DFT results

We ran DFT (PBEsol) on orthorhombic potassium tetrafluoroscandate [Cmcm, orthorhombic] and found that its mass per unit volume is 2.63 g/cm3.
We ran r²SCAN+rVV10 on hexagonal BaAuBi [P63/mmc, hexagonal] and found that its mass per unit volume is 9.33 g/cm3, its energy relative to competing phases is -93 meV atom⁻¹, its cohesive energy is 3.78 eV atom⁻¹ and its total DOS at the Fermi energy is 0.04 per eV per atom.
When tetragonal sodium tetrachlorobismuthate [I41/a, tetragonal] is calculated with DFT (r2SCAN), the mass per unit volume is 3.98 g/cm3, the energy relative to competing phases is 58 meV atom⁻¹ and the cohesive energy is 2.85 eV atom⁻¹.
When KIrPbH6 [F-43m] is calculated with DFT (r2SCAN), the mass per unit volume is 6.48 g/cm3, the energy relative to competing phases is -4 meV atom⁻¹ and the cohesive energy is 2.97 eV atom⁻¹.